| crystal | space group | case | method | remark | Fermi-contact hyperfine coupling a for silicon-29 [MHz] | ²⁹Si anisotropic hyperfine parameter b (with A∥ = a + 2b) [MHz] |
|---|---|---|---|---|---|---|
| c-elemental silicon | - | substitutional gold next to an interstitial iron atom, charge 0, spin 3/2, about Cs symmetry, nucleus: Si with 4 Si at 2.35 to 2.41 Å and 1 Fe at 2.64 Å, 2.64 Å from the atom with the most spin | DD-PBE0 on HSE06 geometries | the isotropic part lacks core polarization | -3.79 | -1.23 |
| 4H-carborundum | P6_3mc, hexagonal | aluminum substitutional on silicon next to an oxygen substitutional on carbon, 4H polytype, charge 0, spin 1/2, on the hexagonal site of C and the quasi-cubic site of Si, about C1 symmetry, nucleus: Si with 4 C at 1.87 to 1.89 Å, 2.9 Å from the atom with the most spin, the 2nd highest in isotropic coupling's size of 3 such | DD-PBE0 on HSE06 geometries | the isotropic part lacks core polarization | -29.1 | -1.81 |